First-principles data

| compound | symmetry | theory | result |
|---|---|---|---|
| KBa2Bi3O9 | P-3m1 | DFT (r2SCAN) | square root of the Fermi-surface average of v_F² 9.58 10⁵ m/s |
| Pt2AgCd4 | R-3m | DFT (r2SCAN) | square root of the Fermi-surface average of v_F² 9.64 10⁵ m/s; a-axis plasma energy ħω_p 6.64 eV; b-axis plasma energy ħω_p 6.64 eV; Drude plasma frequency for E ∥ c 6.13 eV |
| YHf3N4 | P63/mmc | DFT (r2SCAN) | square root of the Fermi-surface average of v_F² 6.84 10⁵ m/s; a-axis plasma energy ħω_p 4.67 eV; b-axis plasma energy ħω_p 4.67 eV; Drude plasma frequency for E ∥ c 6.37 eV |
| Ti5CuBi3 | P63/mcm | DFT (r2SCAN) | square root of the Fermi-surface average of v_F² 2.92 10⁵ m/s; a-axis plasma energy ħω_p 2.14 eV; b-axis plasma energy ħω_p 2.14 eV; Drude plasma frequency for E ∥ c 3.08 eV |
| Ti5Nb3 | P4/mmm | DFT (r2SCAN) | square root of the Fermi-surface average of v_F² 2.40 10⁵ m/s; a-axis plasma energy ħω_p 3.42 eV; b-axis plasma energy ħω_p 3.42 eV; Drude plasma frequency for E ∥ c 2.70 eV |
| Sr3Rh2 | R-3 | DFT (r2SCAN) | square root of the Fermi-surface average of v_F² 2.11 10⁵ m/s; a-axis plasma energy ħω_p 1.47 eV; b-axis plasma energy ħω_p 1.47 eV; Drude plasma frequency for E ∥ c 1.60 eV |
| MgHf2N3 | Pnma | DFT (r2SCAN) | square root of the Fermi-surface average of v_F² 8.08 10⁵ m/s; a-axis plasma energy ħω_p 4.07 eV; b-axis plasma energy ħω_p 6.11 eV; Drude plasma frequency for E ∥ c 4.24 eV |
| Hf4CdC3 | P63/mmc | DFT (r2SCAN) | square root of the Fermi-surface average of v_F² 6.14 10⁵ m/s; a-axis plasma energy ħω_p 4.14 eV; b-axis plasma energy ħω_p 4.14 eV; Drude plasma frequency for E ∥ c 1.77 eV |
| Pd4Al | I4/m | DFT (r2SCAN) | square root of the Fermi-surface average of v_F² 5.55 10⁵ m/s; a-axis plasma energy ħω_p 4.79 eV; b-axis plasma energy ħω_p 4.79 eV; Drude plasma frequency for E ∥ c 4.26 eV |
| Ti3TaC4 | Cmmm | DFT (r2SCAN) | square root of the Fermi-surface average of v_F² 7.10 10⁵ m/s; a-axis plasma energy ħω_p 5.30 eV; b-axis plasma energy ħω_p 5.30 eV; Drude plasma frequency for E ∥ c 5.28 eV |
| TiAl3C3 | P63/mmc | DFT (r2SCAN) | square root of the Fermi-surface average of v_F² 5.41 10⁵ m/s; a-axis plasma energy ħω_p 4.57 eV; b-axis plasma energy ħω_p 4.57 eV; Drude plasma frequency for E ∥ c 0.69 eV |
| D019 WIr3 | P63/mmc | DFT (r2SCAN) | square root of the Fermi-surface average of v_F² 5.10 10⁵ m/s; a-axis plasma energy ħω_p 4.84 eV; b-axis plasma energy ħω_p 4.84 eV; Drude plasma frequency for E ∥ c 5.26 eV |
| Cu3Sb | Fm-3m | DFT (r2SCAN) | square root of the Fermi-surface average of v_F² 7.14 10⁵ m/s; a-axis plasma energy ħω_p 4.79 eV; b-axis plasma energy ħω_p 4.79 eV; Drude plasma frequency for E ∥ c 4.79 eV |
| Y3HfN4 | Pm-3m | DFT (r2SCAN) | square root of the Fermi-surface average of v_F² 9.21 10⁵ m/s; a-axis plasma energy ħω_p 4.69 eV; b-axis plasma energy ħω_p 4.69 eV; Drude plasma frequency for E ∥ c 4.69 eV |
| LaYIn6 | P4/mmm | DFT (r2SCAN) | square root of the Fermi-surface average of v_F² 8.04 10⁵ m/s; a-axis plasma energy ħω_p 5.75 eV; b-axis plasma energy ħω_p 5.75 eV; Drude plasma frequency for E ∥ c 5.84 eV |
| δ′-NbN | - | DFT (r2SCAN) | square root of the Fermi-surface average of v_F² 4.76 10⁵ m/s; a-axis plasma energy ħω_p 2.92 eV; b-axis plasma energy ħω_p 2.92 eV; Drude plasma frequency for E ∥ c 3.42 eV |
| Zr2ZnN | Cmcm | DFT (r2SCAN) | square root of the Fermi-surface average of v_F² 3.47 10⁵ m/s; a-axis plasma energy ħω_p 4.15 eV; b-axis plasma energy ħω_p 2.32 eV; Drude plasma frequency for E ∥ c 2.65 eV |
| Ti2Si | I4/mcm | DFT (r2SCAN) | square root of the Fermi-surface average of v_F² 3.63 10⁵ m/s; a-axis plasma energy ħω_p 2.58 eV; b-axis plasma energy ħω_p 2.58 eV; Drude plasma frequency for E ∥ c 3.90 eV |
| HfTe2 | P-3m1 | DFT (r2SCAN) | square root of the Fermi-surface average of v_F² 4.41 10⁵ m/s; a-axis plasma energy ħω_p 2.10 eV; b-axis plasma energy ħω_p 2.10 eV; Drude plasma frequency for E ∥ c 0.91 eV; mean in-plane plasma energy ħω_p from r²SCAN 2.10 eV |
| Co5Ga | C2/m | DFT (r2SCAN) | square root of the Fermi-surface average of v_F² 4.40 10⁵ m/s; a-axis plasma energy ħω_p 5.92 eV; b-axis plasma energy ħω_p 5.94 eV; Drude plasma frequency for E ∥ c 5.32 eV |
| MoRu2 | C2/m | DFT (r2SCAN) | square root of the Fermi-surface average of v_F² 4.74 10⁵ m/s; a-axis plasma energy ħω_p 5.11 eV; b-axis plasma energy ħω_p 6.33 eV; Drude plasma frequency for E ∥ c 5.19 eV |
| Ir2AuBe3 | P4/mmm | DFT (r2SCAN) | square root of the Fermi-surface average of v_F² 10.77 10⁵ m/s; a-axis plasma energy ħω_p 7.24 eV; b-axis plasma energy ħω_p 7.24 eV; Drude plasma frequency for E ∥ c 5.39 eV |
| Al2Si | Fm-3m | DFT (r2SCAN) | square root of the Fermi-surface average of v_F² 12.35 10⁵ m/s; a-axis plasma energy ħω_p 8.77 eV; b-axis plasma energy ħω_p 8.77 eV; Drude plasma frequency for E ∥ c 8.77 eV |
| W2GeAs3 | P-4m2 | DFT (r2SCAN) | square root of the Fermi-surface average of v_F² 4.41 10⁵ m/s; a-axis plasma energy ħω_p 4.52 eV; b-axis plasma energy ħω_p 4.52 eV; Drude plasma frequency for E ∥ c 2.56 eV |
| ScMo | P4/nmm | DFT (r2SCAN) | square root of the Fermi-surface average of v_F² 4.13 10⁵ m/s; a-axis plasma energy ħω_p 4.39 eV; b-axis plasma energy ħω_p 4.39 eV; Drude plasma frequency for E ∥ c 2.64 eV |
| Mg3Cu4Al2 | C2/m | DFT (r2SCAN) | square root of the Fermi-surface average of v_F² 7.29 10⁵ m/s; a-axis plasma energy ħω_p 4.60 eV; b-axis plasma energy ħω_p 4.75 eV; Drude plasma frequency for E ∥ c 5.04 eV |
| SrCaSi4 | P-3m1 | DFT (r2SCAN) | square root of the Fermi-surface average of v_F² 6.70 10⁵ m/s; a-axis plasma energy ħω_p 3.14 eV; b-axis plasma energy ħω_p 3.14 eV; Drude plasma frequency for E ∥ c 2.33 eV |
| Heusler Pd2HfSn | Fm-3m | DFT (r2SCAN) | square root of the Fermi-surface average of v_F² 6.03 10⁵ m/s |
| MgV4W5 | P4/mmm | DFT (r2SCAN) | square root of the Fermi-surface average of v_F² 3.84 10⁵ m/s; a-axis plasma energy ħω_p 5.31 eV; b-axis plasma energy ħω_p 5.31 eV; Drude plasma frequency for E ∥ c 2.57 eV |
| NiPdSi2 | Pmc21 | DFT (r2SCAN) | square root of the Fermi-surface average of v_F² 7.33 10⁵ m/s; a-axis plasma energy ħω_p 5.05 eV; b-axis plasma energy ħω_p 4.35 eV; Drude plasma frequency for E ∥ c 5.82 eV |
| Ni3Hg2S2 | R-3m | DFT (r2SCAN) | square root of the Fermi-surface average of v_F² 4.35 10⁵ m/s; a-axis plasma energy ħω_p 4.04 eV; b-axis plasma energy ħω_p 4.04 eV; Drude plasma frequency for E ∥ c 2.39 eV |
| Ti3Ag | P4/nmm | DFT (r2SCAN) | square root of the Fermi-surface average of v_F² 2.93 10⁵ m/s; a-axis plasma energy ħω_p 3.93 eV; b-axis plasma energy ħω_p 3.93 eV; Drude plasma frequency for E ∥ c 2.83 eV |